Computed values

Q: What does MACE-MPA-0 (machine-learned potential) give for Zn3InScO6 [R3m]?
A: The formation energy is -2.0 eV per atom.

Task: estimate the GGA-PBEsol result for H2CdSnO4 [Pm].
Answer: volume 10 Å³ per atom